DFT results

With optB86b-vdW, we obtain for the (010) surface of IrPtGeSi (Pmc21) (18.2 Å film) a vacuum work function of 5.03 eV.